First-principles data

tetragonal TaRu$_{5}$Si$_{4}$ (space group P4/mmm)
functional: RPA@r²SCAN
formation enthalpy: -0.55 eV per atom

Nb5Mo (space group P4/mmm)
functional: PET-MAD-S 1.6 (machine-learned potential)
formation enthalpy: -0.04 eV per atom

monoclinic ZnAu$_{2}$Sn (space group Pm)
functional: DFT-PBEsol
formation enthalpy: -0.12 eV per atom

Na2HgGeSSe3 (space group Cm)
functional: DFT-PBEsol
formation enthalpy: -0.59 eV per atom

monoclinic Al$_{4}$PN$_{2}$Sb (space group Pm)
functional: DFT-r2SCAN
formation enthalpy: -0.72 eV per atom

Ca3Ag2Ga (space group Cmmm)
functional: DFT-r2SCAN
formation enthalpy: -0.35 eV per atom

Ti2Ag2InGa (space group P-6m2)
functional: PET-OMAD-S (machine-learned potential)
formation enthalpy: -0.13 eV per atom

Al4NP3 (space group R3m)
functional: DFT-PBEsol
formation enthalpy: -0.56 eV per atom